Hf2RuAl3 in P6_3/mmc, hexagonal by AM05 -> enthalpy of formation -0.57 eV/atom
Ca2Ir4ZnSn3 in P-4m2, tetragonal by optB88-vdW (remark: doubtful: it includes the strain energy of another functional's geometry) -> enthalpy of formation -0.45 eV/atom
Pb4P5N3 in R3, rhombohedral by DFT-LDA (remark: doubtful: it includes the strain energy of another functional's geometry) -> enthalpy of formation 0.12 eV/atom
CaAuHg3 in I4mm by vdW-DF3-opt2 -> enthalpy of formation -0.32 eV/atom
LiAlZr2O6 in Pmm2, orthorhombic by GGA-PBEsol -> enthalpy of formation -2.89 eV/atom
FeTi2Te4 in C2/m by r²SCAN+rVV10 -> enthalpy of formation -0.52 eV/atom
Sn3In2Se6 in P-31m, trigonal by SOGGA (remark: doubtful: it includes the strain energy of another functional's geometry) -> enthalpy of formation -0.41 eV/atom
C18H10O2 in P2_1/c, monoclinic by r²SCAN+D4 -> enthalpy of formation -0.12 eV/atom